BiMnSe2Br (R-3m) by r2SCAN+rVV10 => total magnetic moment per atom 0.00 Bohr magnetons per atom
Ru$_2$SrO$_6$ (P$\bar{3}$1m, No. 162) by r2SCAN+rVV10 => total magnetic moment per atom 0.00 Bohr magnetons per atom
GaCeCs$_2$I$_6$ (Fm$\bar{3}$m, No. 225) by r2SCAN+U (remark: the magnetic order is undecided) => total magnetic moment per atom 0.10 Bohr magnetons per atom
OsMnSr$_2$O$_6$ (C2/c, No. 15) by r2SCAN meta-GGA => total magnetic moment per atom 0.10 Bohr magnetons per atom
Ag2PdBr6 (Fddd) by r2SCAN meta-GGA => total magnetic moment per atom 0.00 Bohr magnetons per atom
TiFeBr$_4$ (P2/m, No. 10) by r2SCAN+U (remark: the magnetic order is undecided) => total magnetic moment per atom 0.33 Bohr magnetons per atom
Mn$_3$LiO$_6$ (Cm, No. 8) by r2SCAN+U => total magnetic moment per atom 1.00 Bohr magnetons per atom
ZrTi2S6 (P-31m) by r2SCAN+rVV10 => total magnetic moment per atom 0.00 Bohr magnetons per atom
TiZrSi (P4/nmm, No. 129) by r2SCAN meta-GGA (remark: the magnetic order is undecided) => total magnetic moment per atom 0.25 Bohr magnetons per atom
Be$_3$CoV$_2$ (R$\bar{3}$m, No. 166) by r2SCAN meta-GGA => total magnetic moment per atom 0.44 Bohr magnetons per atom
Sn$_2$Na$_2$O$_3$ (I2$_1$3, No. 199) by r2SCAN+rVV10 => total magnetic moment per atom 0.00 Bohr magnetons per atom
SrB2O4 (Aea2) by r2SCAN+rVV10 => total magnetic moment per atom 0.00 Bohr magnetons per atom
Na2NiFeO4 (Pc) by r2SCAN+U (remark: the magnetic order is undecided) => total magnetic moment per atom 0.75 Bohr magnetons per atom
Co$_3$Sc (Pm$\bar{3}$m, No. 221) by GGA-PBE => total magnetic moment per atom 0.90 Bohr magnetons per atom
Ni$_5$Sb (C2/m, No. 12) by r2SCAN meta-GGA (remark: the magnetic order is undecided) => total magnetic moment per atom 0.27 Bohr magnetons per atom
CoScH$_6$ (F$\bar{4}$3m, No. 216) by r2SCAN meta-GGA => total magnetic moment per atom 0.00 Bohr magnetons per atom
beryllium manganese aluminum oxide BeMnAlO₄ (Pnma) by r2SCAN+U => total magnetic moment per atom 0.00 Bohr magnetons per atom
Sn$_2$GdLi (Cmcm, No. 63) by GGA-PBE => total magnetic moment per atom 0.00 Bohr magnetons per atom
SnFe$_2$CrGe$_2$ (Cmmm, No. 65) by r2SCAN meta-GGA => total magnetic moment per atom 1.00 Bohr magnetons per atom
KHS (P21/m) by r2SCAN meta-GGA => total magnetic moment per atom 0.00 Bohr magnetons per atom
CuMn2F6 (Cmmm) by r2SCAN+U => total magnetic moment per atom 1.00 Bohr magnetons per atom
ZnRaLi$_2$As$_2$ (P3m1, No. 156) by r2SCAN meta-GGA => total magnetic moment per atom 0.00 Bohr magnetons per atom
FeSr$_4$O$_5$ (Cmcm, No. 63) by r2SCAN+rVV10 => total magnetic moment per atom 0.00 Bohr magnetons per atom
Na$_2$SiH$_6$ (P$\bar{3}$m1, No. 164) by r2SCAN meta-GGA => total magnetic moment per atom 0.00 Bohr magnetons per atom